Relaxed structures from a DFT study of a Si dangling bond (backed by three O) near the interface of SiO2 on Si0.75Ge0.25(110) strained to Si

They can include metastable forms and reference structures, such as a clean host or a free molecule. Learned potentials proposed many of the starting structures, and made any amorphous part.

A reaction's end (ClGe24H6O73Si128, net moment 1 μB), relaxed in r2SCAN:
232
Lattice="10.8886 0 0 0 11.5491 0 -0.1192 0.8476 31.2664" pbc="T T T"
Si 1.494 4.085 0.583
Si 1.478 7.898 0.642
Si 1.519 0.326 0.664
Si 7.943 2.157 0.682
Si 7.962 6.094 0.655
Si 2.74 9.88 0.73
Si 2.906 2.212 0.823
Si 2.844 6.014 0.752
Si 8.067 9.938 0.815
Si 6.627 0.22 0.875
Si 6.697 4.136 0.862
Si 6.694 8.039 0.858
Si 0.004 0.297 2.53
Si 9.496 2.195 2.499
Si 0.006 4.117 2.484
Si 9.494 6.029 2.483
Ge 0.019 7.954 2.565
Si 9.532 9.921 2.636
Si 3.987 9.907 2.725
Si 5.348 0.248 2.808
Si 4.059 2.19 2.826
Ge 5.412 4.132 2.835
Si 4.025 6.05 2.767
Ge 5.391 8 2.819
Si 8.157 2.192 4.498
Si 1.281 4.159 4.513
Si 8.202 6.048 4.515
Si 1.236 0.27 4.566
Si 6.784 0.287 4.642
Si 2.66 6.048 4.645
Si 1.292 7.946 4.619
Ge 8.185 9.903 4.623
Ge 2.611 2.2 4.671
Si 6.86 4.133 4.685
Si 6.823 7.947 4.694
Ge 2.64 9.901 4.662
Si 10.849 0.246 6.533
Ge 9.464 2.17 6.508
Ge -0.024 4.151 6.517
Si 4.077 6.044 6.537
Si 9.495 6.09 6.487
Si 5.453 0.257 6.582
Ge 4.073 2.209 6.615
Si 5.467 4.146 6.578
Si 5.431 7.972 6.593
Si 10.86 7.982 6.565
Si 4.077 9.898 6.587
Si 9.51 9.891 6.601
Ge 8.12 6.063 8.443
Ge 1.343 0.269 8.494
Si 6.786 0.266 8.511
Si 8.12 2.19 8.491
Si 1.332 4.108 8.5
Si 6.771 4.104 8.515
Ge 2.713 6.051 8.501
Si 1.334 7.997 8.494
Si 6.746 8.007 8.546
Si 2.734 9.875 8.524
Si 8.142 9.899 8.517
Si 2.699 2.222 8.555
Si 9.485 2.188 10.413
Si -0.016 4.088 10.427
Ge 9.539 6.064 10.417
Si 0.013 8.021 10.448
Si 9.511 9.902 10.432
Si 4.009 2.204 10.489
Ge 5.413 4.126 10.482
Si 4.073 6.087 10.454
Si 5.426 7.989 10.501
Si 4.032 9.864 10.492
Si -0.037 11.822 10.459
Ge 5.401 11.816 10.466
Si 8.13 2.193 12.34
Si 2.675 2.19 12.417
Si 1.314 4.104 12.369
Si 6.781 4.096 12.434
Ge 2.673 6.067 12.373
Ge 8.133 6.056 12.403
Si 1.303 8.022 12.425
Si 2.703 9.902 12.44
Ge 8.161 9.902 12.405
Si 1.34 11.808 12.382
Si 6.773 11.836 12.42
Si 6.743 7.996 12.457
Si 4.055 2.175 14.325
Ge 9.515 2.219 14.272
Si 0.003 4.154 14.313
Ge 4.1 6.07 14.347
Si 9.525 6.067 14.328
Si 5.414 11.828 14.34
Si 5.424 4.076 14.353
Si -0.032 7.984 14.372
Si 5.424 8.038 14.416
Si 4.028 9.923 14.411
Si 9.483 9.87 14.393
Ge 0.014 11.785 14.374
Si 1.457 4.101 16.165
Ge 8.068 6.06 16.214
Si 2.781 2.173 16.285
Ge 8.19 2.194 16.287
Si 6.732 4.095 16.294
Si 2.729 6.037 16.276
Si 8.076 9.915 16.278
Si 6.744 11.828 16.275
Ge 1.31 7.975 16.377
Si 6.687 8.027 16.414
Si 2.711 9.927 16.403
Si 1.356 11.854 16.362
Si 0.178 4.197 18.072
Si 9.512 5.946 18.063
Si 4.11 2.187 18.244
Si 9.66 2.327 18.188
Si 4.026 6.001 18.219
Si 9.421 9.977 18.177
Si 5.445 11.799 18.239
Si 5.437 4.119 18.271
Si 10.666 7.977 18.258
Si -0.029 11.82 18.287
Si 5.283 7.953 18.395
Si 3.989 9.978 18.418
H 3.18 2.173 19.414
O 8.613 2.757 19.39
O 8.597 5.515 19.372
O 1.033 4.341 19.491
O 6.446 11.733 19.547
O 6.383 4.123 19.631
O 3.067 6.028 19.558
O 8.547 10.114 19.573
O 0.842 11.591 19.671
O 6.083 7.676 19.832
O 3.104 10.267 19.797
Si 7.968 4.136 19.952
Si 1.892 5.351 20.427
Si 0.251 7.92 20.542
Si 7.448 10.874 20.475
Si 1.75 10.642 20.623
O 0.98 6.543 21.027
O 1.043 9.249 21.041
H 9.809 7.952 21.179
O 6.693 9.718 21.319
Si 6.12 8.207 21.354
O 8.312 4.128 21.505
O 8.114 11.922 21.509
O 2.514 4.52 21.648
O 4.648 8.275 22.045
O 1.923 11.43 22.02
H 4.76 11.482 22.062
O 6.989 7.222 22.324
O 3.087 2.098 22.543
O 4.963 3.968 22.539
Si 3.366 3.684 22.703
Si 7.729 0.843 23.01
O 6.626 2.016 23.026
Si 8.753 4.607 22.962
O 9.201 6.17 23.041
Si 2.106 0.987 23.186
O 9.994 3.727 23.477
Si 8.104 7.27 23.517
Si 6.095 3.432 23.585
O 0.733 1.685 23.692
Si 4.468 8.364 23.655
O 8.446 8.858 23.698
O 7.07 11.141 23.75
O 9.062 1.28 23.785
O 7.382 4.387 23.816
O 3.25 9.329 24.055
Si 10.23 2.301 24.211
O 2.923 4.042 24.228
O 4.099 6.882 24.217
O 5.847 8.927 24.317
H 0.464 9.665 24.427
Si 7.261 9.719 24.435
O 2.754 11.824 24.493
O 5.336 3.339 25.017
O 7.787 6.838 25.064
Si 2.514 10.333 25.092
O 0.934 9.989 25.198
Si 3.872 3.802 25.529
Si 3.519 6.67 25.721
O 10.127 2.551 25.813
O 1.916 6.909 25.779
O 7.637 9.964 25.991
O 10.225 7.179 26.157
O 3.93 5.221 26.297
Si 8.764 6.483 26.313
Cl 6.012 0.899 26.371
O 9.037 4.888 26.364
O 3.265 2.675 26.492
O 4.237 7.778 26.622
O 3.118 10.177 26.596
Si 0.767 7.084 26.903
Si 9.472 3.458 26.986
Si 6.745 10.726 27.107
Si 4.081 9.163 27.415
O 5.535 9.802 27.549
O 8.068 7.061 27.65
O 8.164 2.8 27.685
O 1.407 1.355 27.809
O 1.044 8.383 27.817
Si 2.677 2.335 27.945
O 0.856 5.855 27.937
O 10.512 3.632 28.216
O 7.568 11.013 28.448
O 9.93 12.09 28.607
O 2.211 3.709 28.675
O 9.733 9.483 28.719
Si 0.819 4.524 28.826
O 3.762 1.553 28.86
O 3.721 8.744 28.943
Si 7.495 3.362 29.048
O 7.468 4.962 28.99
Si 7.412 6.559 29.031
Si 0.416 9.221 29.032
Si 0.606 12.165 28.992
O 5.956 2.903 29.146
O 5.878 7.079 29.134
O 1.174 10.652 29.137
Si 9 10.87 29.125
Si 4.812 2.112 29.95
Si 4.731 7.916 29.919
O 8.302 7.043 30.313
O 0.735 1.368 30.421
O 8.343 2.897 30.363
O 0.579 4.873 30.39
O 0.546 8.515 30.482
O 8.886 10.918 30.731
O 5.514 0.933 30.807
O 3.812 6.889 30.767
O 5.489 8.975 30.879
H 3.577 10.764 30.867
O 3.993 3.082 30.953
H 5.608 5.01 31.011

A reaction's end (ClGe24H6O73Si128, net moment 1 μB), relaxed in HSE06:
232
Lattice="10.8886 0 0 0 11.5491 0 -0.1192 0.8476 31.2664" pbc="T T T"
Si 1.512 4.09 0.561
Si 7.966 6.093 0.636
Si 1.532 0.334 0.665
Si 7.941 2.159 0.707
Si 2.847 6.031 0.734
Si 1.475 7.909 0.664
Si 2.742 9.884 0.743
Si 2.928 2.219 0.802
Si 6.706 8.042 0.834
Si 8.061 9.957 0.821
Si 6.615 0.227 0.901
Si 6.698 4.14 0.864
Si 0.009 0.302 2.524
Si 9.502 2.199 2.506
Si 0.015 4.12 2.463
Si 9.496 6.026 2.467
Ge 0.013 7.955 2.575
Si 9.536 9.928 2.63
Si 4.03 6.057 2.748
Si 3.989 9.911 2.73
Si 5.339 0.255 2.824
Si 4.063 2.199 2.815
Ge 5.418 4.141 2.839
Ge 5.398 8.006 2.799
Si 8.161 2.195 4.495
Si 1.283 4.168 4.494
Si 8.208 6.049 4.499
Si 1.237 0.272 4.557
Si 6.787 0.292 4.642
Si 2.665 6.052 4.627
Si 1.294 7.945 4.62
Ge 8.187 9.907 4.615
Ge 2.608 2.206 4.656
Si 6.869 4.137 4.685
Si 6.829 7.947 4.676
Ge 2.639 9.902 4.662
Si 10.851 0.245 6.521
Ge 9.468 2.171 6.498
Ge -0.022 4.155 6.499
Si 4.082 6.046 6.518
Si 9.497 6.094 6.469
Si 5.456 0.258 6.575
Ge 4.076 2.211 6.598
Si 5.47 4.149 6.568
Si 5.435 7.973 6.573
Si 10.861 7.983 6.558
Si 4.084 9.898 6.578
Si 9.513 9.892 6.591
Ge 8.12 6.064 8.422
Ge 1.347 0.267 8.477
Si 6.79 0.266 8.499
Si 2.7 2.223 8.537
Si 8.121 2.19 8.476
Si 1.335 4.108 8.482
Si 6.772 4.103 8.501
Ge 2.716 6.053 8.481
Si 1.337 7.999 8.48
Si 6.747 8.009 8.526
Si 2.739 9.872 8.509
Si 8.143 9.9 8.502
Si 9.487 2.187 10.392
Si -0.015 4.084 10.405
Si 4.076 6.089 10.433
Ge 9.543 6.063 10.394
Si 0.015 8.023 10.43
Si 9.511 9.901 10.415
Si -0.038 11.82 10.438
Ge 5.401 11.814 10.449
Si 4.008 2.202 10.469
Ge 5.412 4.125 10.464
Si 5.429 7.988 10.479
Si 4.033 9.859 10.473
Si 8.129 2.191 12.311
Si 1.317 4.1 12.342
Ge 2.672 6.067 12.35
Si 2.673 2.186 12.392
Si 6.781 4.092 12.413
Ge 8.133 6.053 12.378
Si 1.303 8.023 12.403
Si 6.742 7.993 12.433
Si 2.704 9.899 12.415
Ge 8.161 9.899 12.387
Si 1.343 11.803 12.354
Si 6.774 11.834 12.402
Ge 9.521 2.214 14.233
Si 4.053 2.168 14.294
Si 5.42 4.068 14.326
Si 0.006 4.152 14.282
Ge 4.1 6.067 14.323
Si 9.529 6.064 14.297
Si -0.031 7.98 14.348
Ge 0.016 11.777 14.343
Si 5.413 11.823 14.317
Si 5.424 8.037 14.389
Si 4.028 9.918 14.382
Si 9.482 9.863 14.377
Si 1.461 4.095 16.129
Ge 8.195 2.186 16.243
Ge 8.065 6.056 16.176
Si 6.745 11.822 16.248
Si 2.781 2.166 16.251
Si 6.738 4.086 16.256
Si 2.727 6.032 16.253
Si 8.071 9.909 16.26
Si 1.358 11.846 16.326
Ge 1.301 7.97 16.356
Si 6.683 8.023 16.385
Si 2.707 9.92 16.365
Si 0.18 4.193 18.032
Si 9.509 5.935 18.024
Si 9.67 2.317 18.138
Si 4.115 2.18 18.201
Si 5.449 4.103 18.231
Si 4.036 5.982 18.188
Si 10.645 7.974 18.233
Si 9.402 9.98 18.17
Si -0.028 11.809 18.247
Si 5.443 11.792 18.207
Si 5.274 7.946 18.36
Si 3.987 9.973 18.372
O 8.615 2.731 19.33
O 8.595 5.486 19.324
H 3.187 2.173 19.37
O 1.031 4.34 19.448
O 3.094 5.979 19.532
O 6.418 11.721 19.53
O 6.394 4.096 19.589
O 8.536 10.143 19.567
O 0.848 11.587 19.623
O 3.107 10.267 19.748
O 6.07 7.684 19.796
Si 7.978 4.105 19.904
Si 1.899 5.332 20.392
Si 0.265 7.912 20.506
Si 7.415 10.87 20.469
Si 1.756 10.64 20.574
O 1.008 6.543 20.977
O 1.053 9.246 20.987
H 9.836 7.94 21.165
Si 6.105 8.193 21.325
O 6.655 9.711 21.297
O 8.354 4.079 21.447
O 8.038 11.906 21.536
O 2.488 4.49 21.62
O 4.636 8.241 22.016
O 1.927 11.424 21.968
O 6.983 7.202 22.274
O 3.068 2.079 22.53
O 4.935 3.933 22.5
Si 3.341 3.663 22.68
Si 8.752 4.584 22.905
Si 7.687 0.821 23.045
O 9.193 6.147 22.969
Si 2.075 0.97 23.148
O 6.571 1.983 23.068
O 9.979 3.721 23.473
Si 8.102 7.243 23.462
O 0.699 1.669 23.631
Si 6.068 3.434 23.562
Si 4.462 8.35 23.623
O 8.434 8.828 23.64
O 7.365 4.381 23.727
O 9.037 1.286 23.763
O 7.092 11.116 23.839
O 3.26 9.333 24.01
Si 10.214 2.287 24.186
O 2.894 4.038 24.2
O 4.072 6.884 24.206
H 0.441 9.604 24.244
O 5.851 8.886 24.271
Si 7.267 9.657 24.45
O 2.689 11.797 24.46
O 5.322 3.478 24.997
O 7.815 6.796 25.014
O 0.868 9.933 25.034
Si 2.444 10.296 25.022
Si 3.84 3.845 25.506
Si 3.504 6.714 25.716
O 10.143 2.512 25.795
O 1.913 6.997 25.786
O 7.683 9.736 26.002
Cl 6.256 1.039 26.121
O 10.224 7.132 26.164
O 9.043 4.831 26.302
O 3.851 5.252 26.294
Si 8.772 6.42 26.267
O 3.277 2.694 26.474
O 4.267 7.815 26.594
O 2.954 10.117 26.553
Si 0.762 7.096 26.911
Si 9.504 3.431 26.963
H 6.086 1.715 27.192
Si 4.046 9.225 27.341
O 5.4 10.071 27.308
Si 6.976 9.776 27.466
O 8.062 6.944 27.616
O 8.215 2.804 27.719
O 1.431 1.35 27.82
O 0.984 8.383 27.849
Si 2.699 2.334 27.925
O 0.92 5.857 27.921
O 10.554 3.65 28.172
O 7.572 10.981 28.395
O 9.939 12.112 28.613
O 2.239 3.7 28.668
O 3.801 1.556 28.822
Si 0.857 4.527 28.804
O 9.715 9.513 28.776
O 3.786 8.8 28.889
O 7.427 4.933 29.043
Si 7.397 6.529 29.02
Si 0.615 12.17 28.998
O 6.012 2.807 29.117
Si 7.535 3.344 29.079
O 5.862 7.046 29.112
Si 0.394 9.234 29.066
Si 8.986 10.917 29.135
O 1.166 10.656 29.155
Si 4.828 2.089 29.944
Si 4.738 7.931 29.879
O 8.288 7.032 30.29
O 0.751 1.369 30.426
O 8.366 2.895 30.4
O 0.608 4.872 30.366
O 0.536 8.535 30.513
O 3.785 6.943 30.729
O 8.856 11.006 30.736
O 5.5 0.926 30.838
O 5.524 8.968 30.839
O 4.009 3.079 30.924
H 3.582 10.747 30.882
H 5.594 5.007 31.026

A reaction's end (ClGe24H6O73Si128, net moment 1 μB), relaxed in HSE06:
232
Lattice="10.8886 0 0 0 11.5491 0 -0.1192 0.8476 31.2664" pbc="T T T"
Si 1.498 4.085 0.593
Si 1.521 0.324 0.69
Si 7.942 2.166 0.707
Si 7.96 6.097 0.667
Si 1.481 7.9 0.666
Si 2.906 2.212 0.841
Si 2.848 6.018 0.756
Si 2.742 9.88 0.76
Si 8.057 9.944 0.829
Si 6.624 0.23 0.894
Si 6.696 4.142 0.882
Si 6.691 8.04 0.874
Si 0 0.3 2.546
Si 9.496 2.2 2.517
Si 0.005 4.122 2.491
Si 9.491 6.03 2.495
Ge 0.015 7.955 2.582
Si 9.531 9.925 2.642
Si 3.989 9.91 2.748
Si 5.347 0.251 2.825
Si 4.061 2.191 2.84
Si 4.023 6.051 2.775
Ge 5.388 8 2.836
Ge 5.412 4.136 2.856
Si 8.157 2.194 4.509
Si 1.279 4.165 4.517
Si 8.204 6.05 4.524
Si 1.232 0.271 4.577
Si 1.292 7.947 4.632
Ge 8.185 9.905 4.63
Si 6.785 0.29 4.653
Ge 2.606 2.203 4.68
Si 6.864 4.136 4.701
Si 2.659 6.051 4.651
Si 6.826 7.947 4.706
Ge 2.638 9.904 4.679
Si 10.847 0.246 6.541
Ge 9.464 2.17 6.515
Ge -0.025 4.153 6.521
Si 4.079 6.046 6.538
Si 9.496 6.094 6.49
Si 5.455 0.258 6.589
Ge 4.075 2.211 6.62
Si 5.468 4.149 6.585
Si 5.431 7.973 6.599
Si 10.86 7.984 6.572
Si 4.082 9.9 6.596
Si 9.511 9.891 6.607
Ge 8.119 6.066 8.443
Ge 1.345 0.269 8.496
Si 6.788 0.267 8.513
Si 8.119 2.192 8.495
Si 1.333 4.109 8.503
Si 6.771 4.104 8.518
Ge 2.714 6.054 8.501
Si 1.336 8.001 8.495
Si 6.745 8.011 8.55
Si 2.737 9.874 8.528
Si 8.142 9.901 8.518
Si 2.699 2.224 8.558
Si 9.486 2.189 10.411
Si -0.015 4.086 10.426
Ge 9.544 6.066 10.413
Si 0.016 8.025 10.446
Si 9.511 9.903 10.429
Si 4.007 2.204 10.488
Ge 5.412 4.127 10.481
Si 4.075 6.091 10.452
Si 5.428 7.99 10.502
Si 4.033 9.862 10.493
Si -0.038 11.822 10.457
Ge 5.4 11.816 10.465
Si 8.131 2.194 12.333
Si 2.672 2.189 12.411
Si 1.316 4.103 12.363
Si 6.783 4.095 12.429
Ge 2.671 6.07 12.369
Ge 8.134 6.057 12.397
Si 1.303 8.026 12.419
Si 2.704 9.903 12.436
Ge 8.162 9.902 12.4
Si 1.342 11.806 12.374
Si 6.775 11.838 12.416
Si 6.743 7.997 12.454
Si 4.056 2.174 14.311
Ge 9.52 2.218 14.261
Si 5.422 4.073 14.339
Si 0.007 4.156 14.305
Ge 4.103 6.071 14.34
Si 9.531 6.068 14.317
Si 5.414 11.828 14.331
Si -0.029 7.985 14.364
Si 5.425 8.041 14.411
Si 4.029 9.924 14.402
Si 9.484 9.867 14.388
Ge 0.017 11.782 14.363
Si 1.464 4.1 16.151
Ge 8.065 6.062 16.196
Si 2.786 2.172 16.269
Ge 8.192 2.192 16.272
Si 6.736 4.093 16.27
Si 2.732 6.036 16.27
Si 8.073 9.914 16.268
Si 6.745 11.826 16.261
Si 1.364 11.855 16.345
Ge 1.31 7.975 16.367
Si 6.684 8.029 16.408
Si 2.712 9.927 16.39
Si 9.513 5.943 18.041
Si 0.184 4.2 18.054
Si 4.121 2.184 18.22
Si 9.668 2.329 18.168
Si 5.449 4.111 18.243
Si 4.035 5.989 18.208
Si 10.656 7.978 18.24
Si 9.421 9.983 18.162
Si 5.447 11.793 18.222
Si -0.024 11.823 18.262
Si 5.276 7.951 18.389
Si 3.984 9.979 18.405
O 8.604 5.505 19.347
H 3.194 2.177 19.389
O 8.636 2.755 19.378
O 1.032 4.346 19.472
O 6.446 11.72 19.528
O 6.398 4.107 19.596
O 3.093 5.987 19.553
O 8.561 10.134 19.561
O 0.842 11.599 19.645
O 6.072 7.678 19.824
O 3.098 10.28 19.777
Si 7.978 4.129 19.928
Si 1.897 5.343 20.413
Si 0.258 7.92 20.519
Si 7.451 10.874 20.461
Si 1.742 10.651 20.6
O 1.003 6.553 20.993
O 1.041 9.255 21.005
H 9.826 7.941 21.173
Si 6.127 8.205 21.346
O 6.704 9.711 21.296
O 8.309 4.129 21.482
O 8.096 11.925 21.503
O 2.486 4.514 21.65
O 4.661 8.272 22.044
O 1.893 11.431 22.001
H 4.745 11.542 21.989
O 6.998 7.226 22.316
O 3.038 2.094 22.541
O 4.931 3.94 22.527
Si 3.334 3.673 22.702
Si 8.727 4.601 22.945
Si 7.709 0.832 23.006
O 6.615 2.01 23.025
O 9.189 6.156 23.032
Si 2.063 0.979 23.177
O 9.949 3.708 23.477
Si 8.106 7.264 23.515
Si 6.07 3.423 23.569
O 0.692 1.672 23.687
Si 4.478 8.362 23.651
O 8.452 8.85 23.692
O 7.049 11.123 23.73
O 9.034 1.259 23.797
O 7.344 4.395 23.779
O 3.276 9.345 24.041
Si 10.194 2.289 24.215
O 2.909 4.035 24.228
O 4.084 6.89 24.217
O 5.862 8.902 24.313
H 0.472 9.64 24.399
Si 7.264 9.71 24.423
O 2.709 11.814 24.48
O 5.319 3.332 25.004
O 7.806 6.836 25.065
Si 2.509 10.32 25.079
O 0.94 9.94 25.177
Si 3.861 3.8 25.523
Si 3.518 6.674 25.724
O 10.1 2.546 25.815
O 1.919 6.911 25.802
O 7.648 9.971 25.971
O 10.231 7.16 26.183
O 3.933 5.22 26.283
Si 8.766 6.476 26.323
Cl 6.069 0.925 26.371
O 9.023 4.882 26.371
O 3.256 2.682 26.496
O 4.245 7.775 26.624
O 3.115 10.164 26.58
Si 0.772 7.084 26.926
Si 9.47 3.459 26.995
Si 6.765 10.736 27.089
Si 4.093 9.169 27.4
O 5.537 9.829 27.506
O 8.176 2.81 27.722
O 8.066 7.052 27.658
O 1.421 1.352 27.842
O 1.039 8.383 27.839
Si 2.686 2.34 27.955
O 0.874 5.864 27.964
O 10.528 3.644 28.204
O 7.585 10.995 28.433
O 9.942 12.081 28.632
O 2.218 3.712 28.68
Si 0.829 4.525 28.835
O 9.741 9.481 28.752
O 3.784 1.573 28.86
O 3.752 8.763 28.934
O 7.467 4.969 29.016
Si 7.415 6.564 29.045
Si 0.616 12.158 29.019
Si 7.506 3.374 29.08
O 5.885 7.087 29.148
Si 0.422 9.22 29.057
Si 9.004 10.866 29.138
O 5.971 2.912 29.183
O 1.182 10.647 29.16
Si 4.737 7.927 29.924
Si 4.817 2.123 29.968
O 8.299 7.045 30.329
O 0.741 1.352 30.449
O 8.351 2.918 30.396
O 0.59 4.86 30.4
O 0.557 8.521 30.506
O 8.856 10.922 30.737
O 5.51 0.946 30.831
O 3.803 6.912 30.766
O 5.492 8.975 30.894
H 3.581 10.765 30.9
O 3.984 3.082 30.967
H 5.601 5.012 31.037
